DFT results

formula; space group; functional; result
Ba2ZnS3; Pnma; r2SCAN+rVV10; electron effective mass m* 0.49 m_e
KBa₂CoO₄ (potassium barium cobalt oxide); I4/mmm; r2SCAN+U; "zz component of the O electric-field-gradient tensor in its principal axis system -7.49 ×10²¹ V/m²; EFG asymmetry (O) 0.65; size of the O NMR quadrupolar coupling C_Q 4.63 MHz; highest O NQR frequency 1.30 MHz"
LiAg2SbSe4; I-4; r2SCAN+rVV10; energy offset between the first and second valence bands 0.06 eV
Tl4CeY3Se8; R-3m; r2SCAN+rVV10; J_s 0.025 T